Calculated properties

Task: estimate the vdW-DF-cx result for Ga2Se2S (R3m, rhombohedral) (remark: doubtful: the cells may differ in a second way, such as a distortion that only some of them made, so their differences needn't come from the stated change).
Answer: hole mass (harmonic mean over directions) 0.700 m_e, shear modulus (Hill average) 18.81 GPa, Young's modulus (Hill average) 49.21 GPa, elastic constant C11 99.54 GPa and elastic constant C12 45.00 GPa

Task: estimate the GLLB-SC result for delafossite ScCuO2 (R-3m, rhombohedral) (remark: doubtful).
Answer: hole mass (harmonic mean over directions) 4.179 m_e

Q: What does LAK give for ordered PbS0.4Se0.2Te0.4 (I4mm, tetragonal)?
A: The hole mass (harmonic mean over directions) is 0.403 m_e.

Task: estimate the r²SCAN result for ordered Mg0.5Zn0.5O (Cm, monoclinic) (biaxially strained by +1.6% in the (001) plane, cell otherwise fixed) (remark: doubtful).
Answer: hole mass (harmonic mean over directions) 1.013 m_e

Task: estimate the r2SCAN+D3(BJ) result for HfW2Se8 (P-3m1, trigonal).
Answer: hole mass (harmonic mean over directions) 0.561 m_e

Task: estimate the rVV10 result for CBr3F3Ge (C2/m).
Answer: hole mass (harmonic mean over directions) 1.845 m_e

Task: estimate the optB88-vdW+U result for AgBi3O6 (P2/m, monoclinic) (cell parameters taken from CuBi3O6) (remark: doubtful).
Answer: hole mass (harmonic mean over directions) 3.142 m_e

Task: estimate the mTASK result for Be2BO3H (R-3c, rhombohedral).
Answer: hole mass (harmonic mean over directions) 1.696 m_e

Task: estimate the OFR2 result for Li5PSe (P4/mmm, tetragonal) (remark: doubtful).
Answer: hole mass (harmonic mean over directions) 0.469 m_e

Q: What does LDA give for C2As2F12N2Te4 (P2_1/c, monoclinic) (at a pressure of 1 GPa) (remark: doubtful)?
A: The hole mass (harmonic mean over directions) is 3.682 m_e.

Task: estimate the r2SCAN+D3(BJ) result for LaClAt2 (R3m, rhombohedral) (ε_biax = +1% in the (0001) plane).
Answer: hole mass (harmonic mean over directions) 0.534 m_e, energy relative to the unstrained cell 1.823 meV/atom and mean in-plane stress, positive in tension 0.793 GPa

Task: estimate the r²SCAN result for RbKAuP (P2_1/m, monoclinic).
Answer: hole mass (harmonic mean over directions) 1.633 m_e

Q: What does mBJ give for MgCdZn2O4 (R3m)?
A: The hole mass (harmonic mean over directions) is 1.216 m_e.

Task: estimate the rev-vdW-DF2 result for 2H-WTe2 (at a pressure of 2 GPa) (remark: doubtful: two programs disagree under rev-vdW-DF2).
Answer: hole mass (harmonic mean over directions) 0.435 m_e

Task: estimate the rev-vdW-DF2 result for Ga4Te2SeS (R3m) (remark: doubtful: the gap is so narrow that the bands may be inverted).
Answer: hole mass (harmonic mean over directions) 0.143 m_e

Q: What does HSE06 give for Li2SnF6 (R3, rhombohedral) (cell parameters taken from Li2PbF6) (remark: doubtful)?
A: The hole mass (harmonic mean over directions) is 7.501 m_e.

Q: What does r²SCAN give for BaLa2MgS5 (I4/mcm, tetragonal) (under uniaxial strain of +2% in the [110] direction)?
A: The hole mass (harmonic mean over directions) is 0.758 m_e, the energy relative to the unstrained cell is 2.584 meV/atom and the uniaxial stress, positive in tension is 1.697 GPa.

Task: estimate the rVV10 result for CS2 (P4_2/mnm, tetragonal) (at a pressure of 1 GPa) (remark: doubtful).
Answer: hole mass (harmonic mean over directions) 0.827 m_e

Q: What does PBEsol give for Mg2C3 (Pnnm, orthorhombic) (at a pressure of 6 GPa)?
A: The hole mass (harmonic mean over directions) is 1.194 m_e and the median energy of the optical transitions is 4.694 eV.

Q: What does r²SCAN give for orthorhombic InVO4 (ε_biax = +2% in the (001) plane) (remark: doubtful)?
A: The hole mass (harmonic mean over directions) is 1.996 m_e.

Task: estimate the PBEsol result for Y2SeO6 (I-42m) (-1% biaxial strain in the (110) plane) (remark: doubtful).
Answer: hole mass (harmonic mean over directions) 1.841 m_e

Task: estimate the r2SCAN+rVV10 result for C10H6O6 (C2/c, monoclinic) (at a pressure of 1.5 GPa).
Answer: hole mass (harmonic mean over directions) 2.315 m_e

Q: What does r2SCAN+rVV10 give for C2H2Cl4 (P2_1/c, monoclinic) (remark: doubtful)?
A: The hole mass (harmonic mean over directions) is 2.819 m_e.

Task: estimate the PBEsol result for BaMg2Si2O7 (C2/c, monoclinic) (under uniaxial strain of +2% in the [100] direction).
Answer: hole mass (harmonic mean over directions) 5.975 m_e, energy relative to the unstrained cell 1.038 meV/atom and uniaxial stress, positive in tension 1.239 GPa